Relaxed structures from a DFT study of the reaction N (adatom) + P (top layer) → N (top layer) + P (adatom) (incorporation of an adatom) on clean GaP(110)

They can include metastable forms and reference structures, such as a clean host or a free molecule. Learned potentials proposed many of the starting structures, and made any amorphous part.

A slab (Ga30H12NP30, net moment 1 μB), relaxed in r2SCAN+rVV10 with the first 24 atoms held:
73
Lattice="11.5332 0 0 0 10.8736 0 0 0 22.5" pbc="T T F"
H 1.922 3.625 6
H 5.767 3.625 6
H 9.611 3.625 6
H 1.922 9.062 6
H 5.767 9.062 6
H 9.611 9.062 6
H 0 0.534 6.114
H 3.844 0.534 6.114
H 7.689 0.534 6.114
H 0 5.97 6.114
H 3.844 5.97 6.114
H 7.689 5.97 6.114
P 0 1.359 7.282
P 3.844 1.359 7.282
P 7.689 1.359 7.282
Ga 1.922 2.718 7.282
Ga 5.767 2.718 7.282
Ga 9.611 2.718 7.282
P 0 6.796 7.282
P 3.844 6.796 7.282
P 7.689 6.796 7.282
Ga 1.922 8.155 7.282
Ga 5.767 8.155 7.282
Ga 9.611 8.155 7.282
P 1.92 4.02 9.207
P 5.767 4.013 9.219
P 9.608 4.014 9.218
Ga 3.847 5.376 9.18
Ga 7.684 5.377 9.178
Ga 11.53 5.373 9.173
P 1.923 9.445 9.218
P 5.768 9.447 9.223
P 9.613 9.45 9.217
Ga 0.003 10.811 9.182
Ga 3.845 10.804 9.161
Ga 7.691 10.808 9.177
P 0.005 1.272 11.135
P 3.844 1.29 11.079
P 7.698 1.278 11.122
Ga 5.778 2.635 11.111
Ga 9.622 2.645 11.115
Ga 1.917 2.654 11.101
P 3.846 6.707 11.137
P 7.684 6.724 11.124
P 11.525 6.707 11.121
Ga 1.915 8.068 11.112
Ga 5.756 8.098 11.138
Ga 9.61 8.087 11.117
P 1.928 4.012 13.018
P 5.781 4.002 13.034
P 9.621 4.011 13.049
P 1.912 9.446 13.033
P 9.602 9.462 13.046
Ga 3.816 10.829 13.029
Ga 0.011 5.376 13.104
Ga 3.854 5.367 13.122
Ga 7.695 5.38 13.092
P 5.761 9.496 13.078
Ga 7.694 10.85 13.112
Ga 11.53 10.821 13.133
N 3.433 1.162 14.435
Ga 1.848 2.325 14.602
Ga 9.652 2.269 14.582
Ga 1.924 7.698 14.552
Ga 5.764 7.708 14.556
Ga 9.613 7.703 14.554
Ga 5.968 2.55 14.851
P 7.686 6.566 15.148
P 7.743 1.119 15.191
P 11.532 1.104 15.21
P 0.001 6.566 15.158
P 3.848 6.569 15.165
P 3.904 1.982 15.816

A slab (Ga30H12NP30, net moment 1 μB), relaxed in r2SCAN+rVV10 with the first 24 atoms held:
73
Lattice="11.5332 0 0 0 10.8736 0 0 0 22.5" pbc="T T F"
H 1.922 3.625 6
H 5.767 3.625 6
H 9.611 3.625 6
H 1.922 9.062 6
H 5.767 9.062 6
H 9.611 9.062 6
H 0 0.534 6.114
H 3.844 0.534 6.114
H 7.689 0.534 6.114
H 0 5.97 6.114
H 3.844 5.97 6.114
H 7.689 5.97 6.114
P 0 1.359 7.282
P 3.844 1.359 7.282
P 7.689 1.359 7.282
Ga 1.922 2.718 7.282
Ga 5.767 2.718 7.282
Ga 9.611 2.718 7.282
P 0 6.796 7.282
P 3.844 6.796 7.282
P 7.689 6.796 7.282
Ga 1.922 8.155 7.282
Ga 5.767 8.155 7.282
Ga 9.611 8.155 7.282
P 1.922 4.013 9.219
P 5.769 4.02 9.207
P 9.614 4.014 9.218
Ga 0.005 5.377 9.178
Ga 3.842 5.376 9.18
Ga 7.692 5.373 9.173
P 1.921 9.447 9.222
P 5.766 9.445 9.218
P 9.608 9.45 9.217
Ga 3.843 10.804 9.161
Ga 7.686 10.811 9.182
Ga 11.531 10.808 9.177
P 3.845 1.29 11.079
P 7.684 1.272 11.135
P 11.523 1.278 11.122
Ga 1.911 2.635 11.111
Ga 9.6 2.645 11.115
Ga 5.771 2.653 11.101
P 0.005 6.724 11.124
P 3.842 6.707 11.136
P 7.697 6.707 11.121
Ga 1.932 8.098 11.138
Ga 5.774 8.069 11.112
Ga 9.612 8.087 11.117
P 1.908 4.002 13.034
P 5.76 4.012 13.018
P 9.602 4.011 13.049
P 5.777 9.446 13.033
P 9.62 9.462 13.046
Ga 3.873 10.829 13.029
Ga 3.835 5.367 13.122
Ga 7.677 5.376 13.104
Ga 11.527 5.38 13.092
P 1.928 9.496 13.078
Ga 7.691 10.821 13.132
Ga 11.528 10.849 13.112
N 4.256 1.161 14.435
Ga 5.84 2.326 14.604
Ga 9.571 2.269 14.582
Ga 1.926 7.708 14.556
Ga 5.766 7.698 14.552
Ga 9.609 7.703 14.554
Ga 1.72 2.55 14.85
P 0.003 6.566 15.148
P 7.69 1.105 15.21
P 11.479 1.119 15.191
P 3.841 6.569 15.165
P 7.688 6.566 15.158
P 3.784 1.982 15.816

A slab (Ga30H12NP30, net moment 1 μB), relaxed in r2SCAN+rVV10 with the first 24 atoms held:
73
Lattice="11.5332 0 0 0 10.8736 0 0 0 22.5" pbc="T T F"
H 1.922 3.625 6
H 5.767 3.625 6
H 9.611 3.625 6
H 1.922 9.062 6
H 5.767 9.062 6
H 9.611 9.062 6
H 0 0.534 6.114
H 3.844 0.534 6.114
H 7.689 0.534 6.114
H 0 5.97 6.114
H 3.844 5.97 6.114
H 7.689 5.97 6.114
P 0 1.359 7.282
P 3.844 1.359 7.282
P 7.689 1.359 7.282
Ga 1.922 2.718 7.282
Ga 5.767 2.718 7.282
Ga 9.611 2.718 7.282
P 0 6.796 7.282
P 3.844 6.796 7.282
P 7.689 6.796 7.282
Ga 1.922 8.155 7.282
Ga 5.767 8.155 7.282
Ga 9.611 8.155 7.282
P 1.917 4.021 9.204
P 5.769 4.025 9.207
P 9.611 4.014 9.229
Ga -0.001 5.384 9.192
Ga 3.838 5.375 9.169
Ga 7.693 5.38 9.181
P 1.914 9.444 9.224
P 5.772 9.448 9.213
P 9.616 9.439 9.226
Ga 3.845 10.796 9.153
Ga 7.695 10.807 9.18
Ga 11.531 10.811 9.18
P 0.01 1.295 11.116
P 3.851 1.274 11.063
P 7.684 1.273 11.129
Ga 1.943 2.647 11.085
Ga 9.606 2.644 11.133
Ga 5.763 2.654 11.093
P 3.835 6.73 11.103
P 7.686 6.712 11.137
Ga 1.913 8.097 11.142
Ga 5.76 8.084 11.111
Ga 9.619 8.072 11.133
P 0.004 6.682 11.178
P 1.961 3.963 13.023
P 5.753 4.028 13.028
P 5.736 9.456 13.043
P 9.626 9.48 13.044
Ga 3.856 0.017 13.087
P 9.592 3.974 13.1
Ga 3.831 5.388 13.058
Ga 7.689 5.373 13.121
P 1.946 9.503 13.083
Ga 7.664 10.786 13.097
Ga 0.024 10.858 13.096
Ga 0.025 5.312 13.181
Ga 5.61 2.169 14.409
N 3.95 1.338 14.462
Ga 9.328 2.222 14.612
Ga 1.925 7.711 14.561
Ga 5.763 7.697 14.552
Ga 9.62 7.722 14.553
Ga 2.449 2.387 14.713
P 3.84 6.551 15.132
P 11.181 0.965 15.231
P 7.45 1.054 15.185
P 0.005 6.585 15.179
P 7.695 6.587 15.16
P 0.817 2.429 16.288

A slab (Ga30H12NP30, net moment 1 μB), relaxed in r2SCAN+rVV10 with the first 24 atoms held:
73
Lattice="11.5332 0 0 0 10.8736 0 0 0 22.5" pbc="T T F"
H 1.922 3.625 6
H 5.767 3.625 6
H 9.611 3.625 6
H 1.922 9.062 6
H 5.767 9.062 6
H 9.611 9.062 6
H 0 0.534 6.114
H 3.844 0.534 6.114
H 7.689 0.534 6.114
H 0 5.97 6.114
H 3.844 5.97 6.114
H 7.689 5.97 6.114
P 0 1.359 7.282
P 3.844 1.359 7.282
P 7.689 1.359 7.282
Ga 1.922 2.718 7.282
Ga 5.767 2.718 7.282
Ga 9.611 2.718 7.282
P 0 6.796 7.282
P 3.844 6.796 7.282
P 7.689 6.796 7.282
Ga 1.922 8.155 7.282
Ga 5.767 8.155 7.282
Ga 9.611 8.155 7.282
P 1.92 4.025 9.207
P 5.772 4.021 9.204
P 9.611 4.014 9.229
Ga 3.851 5.375 9.169
Ga 7.69 5.384 9.192
Ga 11.529 5.38 9.182
P 1.916 9.448 9.213
P 5.775 9.444 9.224
P 9.606 9.439 9.226
Ga 3.844 10.797 9.153
Ga 7.691 10.81 9.179
Ga 11.527 10.807 9.18
P 0.005 1.273 11.129
P 3.837 1.274 11.063
P 7.679 1.296 11.116
Ga 5.746 2.647 11.085
Ga 9.616 2.644 11.133
Ga 1.925 2.654 11.093
P 0.002 6.712 11.137
P 3.853 6.73 11.103
Ga 1.929 8.084 11.111
Ga 5.776 8.097 11.142
Ga 9.603 8.072 11.133
P 7.685 6.682 11.178
P 1.936 4.028 13.028
P 5.728 3.963 13.023
P 1.953 9.456 13.043
P 9.596 9.48 13.044
Ga 3.833 0.017 13.087
P 9.629 3.974 13.1
Ga 0 5.373 13.121
Ga 3.858 5.388 13.058
P 5.743 9.502 13.083
Ga 0.024 10.786 13.097
Ga 7.664 10.858 13.096
Ga 7.664 5.312 13.181
Ga 2.079 2.168 14.409
N 3.739 1.337 14.463
Ga 9.893 2.222 14.612
Ga 1.926 7.697 14.552
Ga 5.764 7.711 14.561
Ga 9.601 7.721 14.553
Ga 5.241 2.386 14.712
P 3.849 6.551 15.132
P 8.04 0.966 15.231
P 0.239 1.054 15.185
P 7.684 6.584 15.179
P 11.527 6.587 15.16
P 6.87 2.43 16.287

A slab (Ga30H12NP30, net moment 1 μB), relaxed in r2SCAN+rVV10 with the first 24 atoms held:
73
Lattice="11.5332 0 0 0 10.8736 0 0 0 22.5" pbc="T T F"
H 1.922 3.625 6
H 5.767 3.625 6
H 9.611 3.625 6
H 1.922 9.062 6
H 5.767 9.062 6
H 9.611 9.062 6
H 0 0.534 6.114
H 3.844 0.534 6.114
H 7.689 0.534 6.114
H 0 5.97 6.114
H 3.844 5.97 6.114
H 7.689 5.97 6.114
P 0 1.359 7.282
P 3.844 1.359 7.282
P 7.689 1.359 7.282
Ga 1.922 2.718 7.282
Ga 5.767 2.718 7.282
Ga 9.611 2.718 7.282
P 0 6.796 7.282
P 3.844 6.796 7.282
P 7.689 6.796 7.282
Ga 1.922 8.155 7.282
Ga 5.767 8.155 7.282
Ga 9.611 8.155 7.282
P 1.92 4.016 9.218
P 5.769 4.027 9.206
P 9.616 4.015 9.218
Ga 0.002 5.384 9.193
Ga 3.84 5.376 9.174
Ga 7.698 5.377 9.175
P 1.913 9.443 9.222
P 5.764 9.448 9.211
P 9.617 9.442 9.228
Ga 3.838 10.8 9.152
Ga 7.69 10.803 9.176
Ga 11.532 10.813 9.184
P 3.845 1.265 11.071
P 7.674 1.278 11.113
P 11.531 1.297 11.126
Ga 9.594 2.637 11.108
Ga 1.935 2.652 11.117
Ga 5.751 2.654 11.089
P 3.839 6.721 11.117
P 7.694 6.724 11.118
Ga 1.919 8.093 11.138
Ga 5.763 8.079 11.105
Ga 9.632 8.082 11.14
P 0.011 6.683 11.178
P 5.754 4.027 13.023
P 9.575 3.977 13.037
P 5.784 9.44 13.041
P 1.953 3.974 13.088
Ga 3.834 5.387 13.088
Ga 7.685 5.381 13.082
P 1.937 9.5 13.064
P 9.618 9.49 13.065
Ga 3.898 10.831 13.075
Ga 7.682 10.828 13.093
Ga -0.001 10.869 13.118
Ga 11.524 5.314 13.182
N 4.002 1.308 14.437
Ga 5.645 2.165 14.405
Ga 2.344 2.118 14.458
Ga 1.923 7.724 14.555
Ga 5.77 7.688 14.558
Ga 9.615 7.713 14.557
Ga 9.27 2.568 14.883
P 3.839 6.57 15.15
P 7.699 6.557 15.145
P 7.524 1.081 15.171
P 0.003 6.589 15.179
P 0.493 0.979 15.251
P 11.114 2.68 16.224

A slab (Ga30H12NP30, net moment 1 μB), relaxed in r2SCAN+rVV10 with the first 24 atoms held:
73
Lattice="11.5332 0 0 0 10.8736 0 0 0 22.5" pbc="T T F"
H 1.922 3.625 6
H 5.767 3.625 6
H 9.611 3.625 6
H 1.922 9.062 6
H 5.767 9.062 6
H 9.611 9.062 6
H 0 0.534 6.114
H 3.844 0.534 6.114
H 7.689 0.534 6.114
H 0 5.97 6.114
H 3.844 5.97 6.114
H 7.689 5.97 6.114
P 0 1.359 7.282
P 3.844 1.359 7.282
P 7.689 1.359 7.282
Ga 1.922 2.718 7.282
Ga 5.767 2.718 7.282
Ga 9.611 2.718 7.282
P 0 6.796 7.282
P 3.844 6.796 7.282
P 7.689 6.796 7.282
Ga 1.922 8.155 7.282
Ga 5.767 8.155 7.282
Ga 9.611 8.155 7.282
P 1.917 4.015 9.219
P 5.766 4.015 9.213
P 9.615 4.014 9.225
Ga 0.001 5.382 9.191
Ga 3.842 5.37 9.169
Ga 7.691 5.374 9.182
P 1.915 9.446 9.22
P 9.616 9.441 9.225
P 5.77 9.458 9.203
Ga -0.001 10.814 9.181
Ga 3.838 10.805 9.16
Ga 7.696 10.806 9.169
P 0.002 1.273 11.136
P 3.828 1.26 11.093
P 7.687 1.281 11.103
Ga 5.751 2.632 11.095
Ga 9.612 2.645 11.127
Ga 1.925 2.66 11.125
P 3.853 6.75 11.088
P 7.685 6.707 11.137
Ga 1.915 8.094 11.132
Ga 5.778 8.095 11.095
Ga 9.615 8.071 11.128
P 0.007 6.7 11.165
P 5.77 3.991 13.035
Ga 3.92 5.411 13.022
P 5.746 9.465 13.005
P 1.974 4.047 13.064
P 9.604 4.005 13.072
Ga 7.674 5.376 13.125
P 1.93 9.439 13.083
P 9.587 9.455 13.053
Ga 0.003 10.796 13.114
Ga 7.669 10.819 13.069
Ga 3.84 10.852 13.127
Ga 0.001 5.363 13.172
N 3.844 1.358 14.473
Ga 5.558 2.147 14.455
Ga 2.141 2.173 14.452
Ga 9.608 2.239 14.594
Ga 1.728 7.724 14.642
Ga 9.495 7.712 14.58
Ga 5.882 8.03 14.823
P 0.108 1.135 15.139
P 7.583 1.105 15.129
P 3.505 6.333 15.182
P 7.602 6.549 15.184
P 11.377 6.569 15.23
P 4.062 8.176 16.193

A slab (Ga30H12NP30, net moment 1 μB), relaxed in r2SCAN+rVV10 with the first 24 atoms held:
73
Lattice="11.5332 0 0 0 10.8736 0 0 0 22.5" pbc="T T F"
H 1.922 3.625 6
H 5.767 3.625 6
H 9.611 3.625 6
H 1.922 9.062 6
H 5.767 9.062 6
H 9.611 9.062 6
H 0 0.534 6.114
H 3.844 0.534 6.114
H 7.689 0.534 6.114
H 0 5.97 6.114
H 3.844 5.97 6.114
H 7.689 5.97 6.114
P 0 1.359 7.282
P 3.844 1.359 7.282
P 7.689 1.359 7.282
Ga 1.922 2.718 7.282
Ga 5.767 2.718 7.282
Ga 9.611 2.718 7.282
P 0 6.796 7.282
P 3.844 6.796 7.282
P 7.689 6.796 7.282
Ga 1.922 8.155 7.282
Ga 5.767 8.155 7.282
Ga 9.611 8.155 7.282
P 1.916 4.016 9.215
P 5.77 4.016 9.213
P 9.614 4.012 9.228
Ga -0.001 5.383 9.191
Ga 3.842 5.369 9.171
Ga 7.69 5.374 9.179
P 1.914 9.448 9.217
P 9.614 9.44 9.226
P 5.77 9.458 9.204
Ga 3.839 10.799 9.15
Ga 7.698 10.811 9.179
Ga 11.529 10.814 9.18
P 0.008 1.269 11.136
P 3.84 1.272 11.065
P 7.7 1.269 11.132
Ga 5.762 2.63 11.092
Ga 9.62 2.647 11.136
Ga 1.929 2.655 11.114
P 3.838 6.727 11.103
P 7.67 6.734 11.121
Ga 1.923 8.095 11.127
Ga 5.743 8.098 11.098
Ga 9.623 8.073 11.133
P 0.01 6.702 11.165
P 5.713 3.991 13.027
P 5.75 9.468 13.01
Ga 3.851 0.004 13.084
P 1.954 4.02 13.059
P 9.59 4.033 13.069
Ga 3.853 5.415 13.076
Ga 7.61 5.362 13.054
P 9.617 9.425 13.068
P 1.961 9.467 13.071
Ga 0.008 10.794 13.118
Ga 7.685 10.796 13.115
Ga 0.017 5.369 13.174
N 3.844 1.347 14.47
Ga 5.554 2.147 14.451
Ga 2.135 2.154 14.452
Ga 9.6 2.264 14.588
Ga 2.045 7.711 14.588
Ga 9.796 7.728 14.65
Ga 5.676 8.015 14.82
P 0.094 1.139 15.139
P 7.584 1.127 15.144
P 8.041 6.304 15.193
P 3.944 6.542 15.167
P 0.157 6.574 15.232
P 7.505 8.168 16.181

A slab (Ga30H12NP30, net moment 1 μB), relaxed in r2SCAN+rVV10 with the first 24 atoms held:
73
Lattice="11.5332 0 0 0 10.8736 0 0 0 22.5" pbc="T T F"
H 1.922 3.625 6
H 5.767 3.625 6
H 9.611 3.625 6
H 1.922 9.062 6
H 5.767 9.062 6
H 9.611 9.062 6
H 0 0.534 6.114
H 3.844 0.534 6.114
H 7.689 0.534 6.114
H 0 5.97 6.114
H 3.844 5.97 6.114
H 7.689 5.97 6.114
P 0 1.359 7.282
P 3.844 1.359 7.282
P 7.689 1.359 7.282
Ga 1.922 2.718 7.282
Ga 5.767 2.718 7.282
Ga 9.611 2.718 7.282
P 0 6.796 7.282
P 3.844 6.796 7.282
P 7.689 6.796 7.282
Ga 1.922 8.155 7.282
Ga 5.767 8.155 7.282
Ga 9.611 8.155 7.282
Ga 3.844 5.362 9.145
P 1.915 4.01 9.207
P 5.773 4.01 9.207
P 9.611 3.998 9.241
Ga 7.694 5.381 9.19
Ga 11.528 5.381 9.19
P 9.611 9.446 9.22
P 1.913 9.46 9.216
P 5.776 9.46 9.216
Ga 3.844 10.804 9.169
Ga 7.698 10.81 9.179
Ga 11.524 10.81 9.179
P 3.845 6.803 11.022
P 3.844 1.234 11.116
Ga 1.913 2.588 11.065
Ga 5.776 2.588 11.066
Ga 9.611 2.596 11.135
P 7.693 6.749 11.14
P 11.529 6.749 11.14
Ga 1.911 8.139 11.144
Ga 5.778 8.139 11.144
P 0.003 1.22 11.155
P 7.686 1.22 11.155
Ga 9.611 8.135 11.16
Ga 3.844 5.298 12.781
P 1.916 4.002 12.908
P 5.773 4.001 12.908
P 9.611 3.987 13.043
Ga 7.69 5.34 13.061
Ga 11.531 5.34 13.061
P 9.611 9.507 13.129
Ga 3.844 0.078 13.244
P 1.975 9.438 13.166
P 5.714 9.438 13.166
Ga 0.047 10.859 13.238
Ga 7.642 10.859 13.238
N 3.845 1.479 14.509
Ga 1.822 7.582 14.583
Ga 5.868 7.583 14.583
Ga 9.611 7.693 14.566
Ga 9.612 2.292 14.661
Ga 2.243 2.501 14.689
Ga 5.446 2.501 14.69
P 3.845 6.334 14.967
P 0.159 1.297 15.2
P 7.53 1.298 15.199
P 7.747 6.454 15.184
P 11.475 6.454 15.184
P 3.845 4.292 15.872
